Calculated properties

When WSi$_2$ thermal ALD (W((CH$_3$)$_3$CN)2(N(CH$_3$)$_2$)2/purge/SiH$_2$I$_2$/purge) on tetragonal WSi$_2$(112) with Si termination (doses: 10 Pa for 2 s then 100 Pa for 10 s, with 5 s purges) is calculated with a mean-field microkinetic model on optB88-vdW//rev-vdW-DF2 (worse than guessing on published processes) (remark: this model missed its lab check; growth from the precursor alone may be false; the model has no sink for the precursor's carbon, so any that stays limits growth; saturation is unsure, as dense layers rebuild the surface; no growth of WSi2, with solid Si3N4 favoured; that may be false, as this functional puts deposition too far uphill), the net Si growth per cycle at 100 °C is 0.00 atoms/nm², the net W growth per cycle at 100 °C is 0.00 atoms/nm², the net Si growth per cycle at 200 °C is 0.00 atoms/nm², the net W growth per cycle at 200 °C is 0.00 atoms/nm², the net Si growth per cycle at 400 °C is 0.00 atoms/nm² and the net W growth per cycle at 400 °C is 0.00 atoms/nm². We ran a mean-field microkinetic model on rev-vdW-DF2 (worse than guessing on published processes) on thermal ALD of TiSi2 on Si-terminated C54-TiSi2(111) from Ti(CH3)2Cp2, then SiH4, then H2 (doses: 10 Pa for 2 s then 100 Pa for 10 s then 100 Pa for 10 s, with 5 s purges) (remark: this model missed its lab check; the model has no sink for the precursor's carbon, so any that stays limits growth; saturation is unsure, as dense layers rebuild the surface; no growth of TiSi2, with solid SiC favoured; that may be false, as this functional puts deposition too far uphill) and found that its net Si growth per cycle at 100 °C is 0.00 atoms/nm², its net Ti growth per cycle at 100 °C is 0.00 atoms/nm², its net Si growth per cycle at 200 °C is 0.00 atoms/nm², its net Ti growth per cycle at 200 °C is 0.00 atoms/nm², its net Si growth per cycle at 300 °C is 0.00 atoms/nm² and its net Ti growth per cycle at 300 °C is 0.00 atoms/nm². When the thermal ALD cycle TaI$_5$ → purge → SiH$_3$CH$_3$ → purge for TaSi$_2$ on the Si-terminated (10$\bar{1}$2) surface of TaSi$_2$ (doses: 10 Pa for 2 s then 100 Pa for 10 s, with 5 s purges) is calculated with a mean-field microkinetic model on r2SCAN+rVV10//rev-vdW-DF2 (worse than guessing on published processes) (remark: this model missed its lab check; growth from the precursor alone may be false; saturation is unsure, as dense layers rebuild the surface; no growth of TaSi2, with solid C favoured; that may be false, as this functional puts deposition too far uphill), the net Si growth per cycle at 300 °C is -0.20 atoms/nm² and the net Ta growth per cycle at 300 °C is -0.10 atoms/nm².